Calculated properties

CoFe (P$\bar{6}$m2, No. 187), (11$\bar{2}$0) face, film thickness 7.3 Å
functional: PBE
DOS near E$_{F}$ (about ±0.2 eV): 1.005 states/eV per atom
spin polarization near the Fermi level: -75.72 %
largest local spin magnetic moment μ$_{spin}$: 2.850 μ_B

Pb3Sn2SSe4 (R3m)
functional: MACE-MPA-0 (machine-learned potential)
Hill shear modulus: 20.63 GPa
Hill Young's modulus E$_{H}$: 53.76 GPa
elastic stiffness constant C$_{11}$: 72.04 GPa
elastic stiffness constant C$_{12}$: 28.24 GPa
elastic stiffness constant C$_{13}$: 36.94 GPa
elastic stiffness constant C$_{33}$: 60.98 GPa

tetrataenite (NiFe), Ni-site Pt, 25% Pt doping, +0.75% biaxial strain in the (001) plane
functional: PBEsol
DOS near E$_{F}$ (about ±0.4 eV): 0.799 states/eV per atom
spin polarization near the Fermi level: -28.98 %
total spin magnetic moment of the cell: 12.76 μ_B
largest local spin magnetic moment μ$_{spin}$: 2.625 μ_B

LiSn$_{2}$As$_{2}$ (C2/m, No. 12)
functional: r2SCAN
cell volume per atom: 23.8 Å³/atom

ZnTiAs$_{2}$S$_{8}$ (C2, No. 5)
functional: r2SCAN+D3(BJ)
remark: doubtful
effective mass of electrons: 1.03 mₑ

HfMoN$_{2}$ (P$\bar{6}$m2, No. 187), (11$\bar{2}$0) face, film thickness 6.0 Å
functional: PBEsol
DOS near E$_{F}$ (about ±0.2 eV): 0.891 states/eV per atom

nickel, (311) face, film thickness 5.2 Å
functional: PBE
theoretical E$_{gap}$: 0.00 eV
expt.: bulk Ni (Fm-3m): band gap = 0 eV (a metal, no gap)

CuPt-ordered InAlP2 (R3m), (11-20) surface, 8.1 Å film
functional: PBEsol
CBM depth below vacuum: 4.12 eV

AgCu (P4/nmm, No. 129)
functional: LDA
DOS near E$_{F}$ (about ±0.2 eV): 0.281 states/eV per atom
average Fermi velocity: 10.77 10⁵ m/s

SiGeO$_{4}$ (Cmmm, No. 65)
functional: PBE
formation energy from the elements: -2.09 eV/atom

ZrTiH2 (Pmmm), Mn substituting for Ti, 1 in 8
functional: PBEsol
ΔE$_{sub}$: 1.20 eV

cadmium(II) oxide (Fm$\bar{3}$m, No. 225)
functional: SCAN
remark: doubtful
DOS near E$_{F}$ (about ±0.2 eV): 0.015 states/eV per atom

lithium fluoride, F-site S, 1-in-16 replacement
functional: PBEsol
ΔE$_{sub}$: 7.47 eV

NbMoSSe3 (P3m1), neutral Mo-on-Se antisite (site 1 of 3), 24-atom cell
functional: rev-vdW-DF2
mean outward NN displacement Δr around the defect: -0.195 angstrom
largest host-atom relaxation distance: 0.290 angstrom

Pb$_{4}$SnS$_{4}$Se (I4mm, No. 107), (100) face, film thickness 8.5 Å
functional: PBEsol
remark: doubtful: it includes the strain energy of another functional's geometry
E$_{surf}$: 0.33 J m-2

ZrSnS$_{4}$ (C2/m, No. 12)
functional: LDA
DOS near E$_{F}$ (about ±0.2 eV): 0.124 states/eV per atom

TiNbP$_{2}$ (Imm2, No. 44)
functional: rev-vdW-DF2
DOS near E$_{F}$ (about ±0.2 eV): 0.960 states/eV per atom
average Fermi velocity: 2.070 10⁵ m/s

spinel lithium zinc niobate, neutral native O interstitial, cell size N$_{atoms}$ = 28
functional: PBEsol
largest host-atom relaxation distance: 0.761 angstrom

ZrSn$_{3}$Se$_{8}$ (P$\bar{3}$m1, No. 164), 2D sheet, layer count 1
functional: HSE06
theoretical lowest direct bandgap: 0.953 eV

GaAl$_{3}$O$_{6}$ (Cm, No. 8)
functional: PBE+D3(BJ)
remark: doubtful: it includes the strain energy of another functional's geometry
formation energy from the elements: -2.70 eV/atom

Zr$_{3}$Si$_{3}$N$_{8}$ (R3, No. 146)
functional: PBE
theoretical E$_{gap}$: 2.49 eV

CsLiTeO$_{4}$ (I$\bar{4}$, No. 82), (100) face, film thickness 6.0 Å
functional: PBE
valence band maximum below the vacuum level: 5.79 eV

sudovikovite (platinum(IV) selenide), neutral Li interstitial, 27-atom supercell at +2.4% (0001) epitaxial strain
functional: rev-vdW-DF2
largest host-atom relaxation distance: 0.084 angstrom

Si$_{2}$CGe (P3m1, No. 156), neutral Ge vacancy (site 1 of 2), cell size N$_{atoms}$ = 32
functional: BLYP
DOS near E$_{F}$ (about ±0.4 eV): 0.158 states/eV per atom